Computed values

According to PBEsol, the (110) surface of Pt2GaO6 (P42/mnm) has a work function of 6.84 eV.